{"formula": "cubic Laves phase HfMo2", "case": "titanium substitutional on molybdenum, substituted fraction x = 1/16", "xc": "DFT (PBEsol)", "density of states within about 0.4 eV of the Fermi level [states/eV per atom]": 0.622}
{"formula": "monoclinic ordered In0.5Al0.5P0.5As0.5", "sg": "Pm", "xc": "PBE0@PBE", "computed smallest direct gap [eV]": 2.393}
{"formula": "rhombohedral ScAlAs2(11-20) surface", "sg": "R-3m", "case": "7.6 Å slab", "xc": "DFT (PBE)", "computed band gap [eV]": 0.1}
{"formula": "tetragonal Ga3Te4", "sg": "I41/amd", "case": "tin substitutional on gallium (6-fold site), substituted fraction x = 1/12", "xc": "PET-MAD-S 1.6 (machine-learned potential)", "substitution energy [eV]": 0.3}
{"formula": "AuGaGeTe4", "sg": "I-4", "xc": "DFT (PBE)", "remark": "doubtful: the gap is so narrow that the bands may be inverted", "hole mass (harmonic mean over directions) [m_e]": 0.070}
{"formula": "monoclinic TiSnS2Se2", "sg": "Cm", "xc": "DFT-LDA", "density of states within about 0.2 eV of the Fermi level [states/eV per atom]": 0.269}
{"formula": "monoclinic SbBr3", "sg": "C2/m", "case": "sheet, layer count 4", "xc": "PBE+D3(BJ)", "electron affinity [eV]": 4.3}
{"formula": "In3P2As", "sg": "P3m1", "case": "neutral In-on-P antisite (site 2 of 2), 24-atom cell, from the pure elements", "xc": "DFT (PBE)", "remark": "doubtful", "defect formation energy [eV]": 2.1}
{"formula": "monoclinic ordered WTe1.5S0.5", "sg": "Cm", "case": "sheet, layer count 2", "xc": "r2SCAN+rVV10", "computed band gap [eV]": 1.1}
{"formula": "rhombohedral TiAlC2(10-10) surface", "sg": "R-3m", "case": "3.6 Å slab", "xc": "DFT-LDA", "work function [eV]": 4.2}
{"formula": "trigonal CrFeSeTe", "sg": "P3m1", "xc": "MACE-MPA-0 (machine-learned potential)", "bulk modulus [GPa]": 48}
{"formula": "hexagonal WSTe", "sg": "P63mc", "case": "sheet, layer count 3", "xc": "PBE+D3(BJ)", "cleavage energy [J/m²]": 0.9}
{"formula": "Fe2SeTe", "sg": "Pmmn", "case": "(100) surface, 7.8 Å film", "xc": "MACE-MPA-0 (machine-learned potential)", "remark": "doubtful", "surface energy [J/m²]": 0.1}
{"formula": "hexagonal LaAuGe(11-20) surface", "sg": "P63mc", "case": "6.7 Å slab", "xc": "DFT (PBEsol)", "work function [eV]": 3.8}
{"formula": "tetragonal CoAgAl2", "sg": "P4/mmm", "case": "with -3% equibiaxial strain parallel to (001) in the ordered crystal's frame", "xc": "DFT-LDA", "density of states within about 0.4 eV of the Fermi level [states/eV per atom]": 0.456, "largest spin moment on one atom [μB]": 0.004}
{"formula": "AlB2-type MgB2(11-20) surface", "sg": "P6/mmm", "case": "4.6 Å slab", "xc": "DFT (PBEsol)", "density of states within about 0.2 eV of the Fermi level [states/eV per atom]": 0.475}